| Crystal | Space group | Case | Functional | Average volume per atom [Å³ per atom] |
|---|---|---|---|---|
| tetragonal Zr3Pd5 | P4/mmm | +1.5% uniaxial deformation along [110] | PET-OMat-S (machine-learned potential) | 18 |